Simulation summary

cubic La2O3(110)/cubic PbTiO3(110) by r2SCAN+rVV10 → work of separation (WoS) 1.54 J/m², shortest distance across the interface 2.32 Å, interface dipole (ID) -2.26 eV
KHoS2(10-14)/GaAs(110) by r2SCAN+rVV10 → work of separation (WoS) 0.540 J/m², shortest distance across the interface 2.43 Å, interface dipole (ID) -1.31 eV
R-3c Al2O3(0001) on Fm-3m PbS(111) by r2SCAN+rVV10 → work of separation (WoS) 0.929 J/m², shortest distance across the interface 2.28 Å, interface dipole (ID) 0.0124 eV
Cu(110)/Na2PtO2(001) interface by r2SCAN+rVV10 with HSE06 band edges (remark: this method failed a lab check: a barrier's change between two metals on one substrate) → Schottky barrier to the conduction band 1.48 eV, Schottky barrier to the valence band 1.71 eV
SrCuScTe3 (Cmcm) by r2SCAN meta-GGA → density 5.71 g cm⁻³, E_hull (compound itself excluded from the hull) -3 meV per atom, E_coh 4.06 eV/atom
cubic ZnS(110)/SnO2(100) by r2SCAN+rVV10 → work of separation (WoS) 0.388 J/m², shortest distance across the interface 2.03 Å, interface dipole (ID) -0.374 eV
Pm-3m NbIr3(100) on I-42m Cu2ZnGeSe4(001) by r2SCAN+rVV10 → shortest distance across the interface 2.55 Å, interface dipole (ID) 0.272 eV
LaGa2(0001)/YVO4(100) interface by r2SCAN+rVV10 with HSE06 band edges (remark: this method failed a lab check: a barrier's change between two metals on one substrate) → Schottky barrier to the conduction band 0.265 eV, Schottky barrier to the valence band 4.19 eV
bilayer with InOCl on top of GeI2 by r2SCAN+rVV10 → interfacial binding energy (E_b) 8.68 meV/Å², vdW gap width 3.54 Å, interfacial dipole shift 0.000885 eV
ScAlO3(001) on a CuGaS2(110) substrate by r2SCAN+rVV10 with HSE06 band edges → valence band lineup (ScAlO3 measured from CuGaS2) -2.34 eV, conduction band lineup (ScAlO3 measured from CuGaS2) 2.02 eV
polar orthorhombic ZrO2(100) on a BeSe(100) substrate, fit 2 by r2SCAN+rVV10 with HSE06 band edges → valence band lineup (ZrO2 measured from BeSe) -3.28 eV, conduction band lineup (ZrO2 measured from BeSe) -1.12 eV
SrHfO3(010) on a BaSnO3(100) substrate by r2SCAN+rVV10 with HSE06 band edges → valence band lineup (SrHfO3 measured from BaSnO3) 0.0612 eV, conduction band lineup (SrHfO3 measured from BaSnO3) 3.22 eV
Au(110)/Cu3TaSe4(110), fit 2 by r2SCAN+rVV10 → shortest distance across the interface 2.56 Å, interface dipole (ID) 1.08 eV
ScAlN2(010) [wurtzite (10-10)]/SnO2(110), fit 4 by r2SCAN+rVV10 → work of separation (WoS) 1.64 J/m², shortest distance across the interface 2.19 Å, interface dipole (ID) -2.21 eV
RbSmO2(0001)/SnO2(100) by r2SCAN+rVV10 → work of separation (WoS) 0.549 J/m², shortest distance across the interface 2.95 Å, interface dipole (ID) -3.96 eV
Pd(001) on GeO2(110) (rutile structure) by r2SCAN+rVV10 with HSE06 band edges → Schottky barrier to the conduction band 0.908 eV
Pt(111)/RbYS2(0001) interface, fit 2 by r2SCAN+rVV10 with HSE06 band edges (remark: this method failed a lab check: a barrier's change between two metals on one substrate) → Schottky barrier to the conduction band 2.90 eV, Schottky barrier to the valence band 0.324 eV
In0.25Ga0.75As0.125P0.875–Al0.8125Ga0.1875As0.125P0.875 heterointerface, strained to GaP (001) by HSE06 + SOC → conduction band lineup (Al0.8125Ga0.1875As0.125P0.875 measured from In0.25Ga0.75As0.125P0.875) -0.412 eV, valence band lineup (In0.25Ga0.75As0.125P0.875 measured from Al0.8125Ga0.1875As0.125P0.875) 0.589 eV, calculated E_g(In0.25Ga0.75As0.125P0.875) 1.91 eV, calculated E_g(Al0.8125Ga0.1875As0.125P0.875) 2.09 eV
In/ZnSe(110) by r2SCAN with HSE06 band edges (remark: this method failed a lab check: a barrier's change between two contacts on one III–V crystal; this method failed a lab check: a barrier's change between two nitrides or other such compounds on Si or Ge) → Schottky barrier to the conduction band 0.421 eV, Schottky barrier to the valence band 1.87 eV; vs experimental value: In on ZnSe: Schottky barrier for electrons = 0.91 eV (300 K, n-type, highest reported value)
IrO2(110)/GaSe(0001) (P6_3/mmc) by r2SCAN+rVV10 (remark: this method failed a lab check: work of separation) → work of separation (WoS) 0.405 J/m²
Ag(111)/Cu2GeTe3(010), fit 3 by r2SCAN+rVV10 → work of separation (WoS) 0.950 J/m², shortest distance across the interface 2.62 Å, ΔΦ (Ag relative to Cu2GeTe3) -0.0822 eV
Ag3Sn(001)/ScAlO3(110) by r2SCAN+rVV10 → shortest distance across the interface 2.22 Å, interface dipole (ID) 0.715 eV
Ni3Sn4(20-1)/SnS(100) by r2SCAN+rVV10 (remark: this method failed a lab check: work of separation) → work of separation (WoS) 0.843 J/m²
hexagonal BN(0001) on a RhF3(0001) substrate by r2SCAN+rVV10 with HSE06 band edges → valence band lineup (BN measured from RhF3) -0.781 eV, conduction band lineup (BN measured from RhF3) 1.53 eV
Pm-3m TiRu(100) on Fm-3m SnTe(100), fit 3 by r2SCAN+rVV10 (remark: this method failed a lab check: work of separation) → work of separation (WoS) 2.88 J/m²
orthorhombic PbBi2Nb2O9 by r2SCAN+rVV10 → r2SCAN+rVV10 work of adhesion W_ad with Ag(001) 0.90 J/m²
P63/mmc Ti2AlN(0001) on Fd-3m ZnRh2O4(111) by r2SCAN+rVV10 (remark: this method failed a lab check: work of separation) → work of separation (WoS) 3.94 J/m²
LaZn(110)/cubic CuI(110) by r2SCAN+rVV10 (remark: this method failed a lab check: work of separation) → work of separation (WoS) 1.38 J/m²
TiZr/a-HfO2 stack by r2SCAN meta-GGA (remark: a learned potential made the glass) → vacuum work function of the electrode cleaved from the insulator 3.51 eV, W_sep (unrelaxed) 3.93 J/m²
InGaP2(001) [zincblende (100)] on a Cu2CdSnS4(001) substrate by r2SCAN+rVV10 with HSE06 band edges → valence band lineup (InGaP2 measured from Cu2CdSnS4) 0.962 eV, conduction band lineup (InGaP2 measured from Cu2CdSnS4) 1.67 eV
PbS(110)/cubic CdS(110), fit 2 by r2SCAN+rVV10 → work of separation (WoS) 0.900 J/m², shortest distance across the interface 2.57 Å, interface dipole (ID) -0.706 eV
Ag(100)/CaHI(001) by r2SCAN+rVV10 (remark: this method failed a lab check: work of separation) → work of separation (WoS) 0.399 J/m²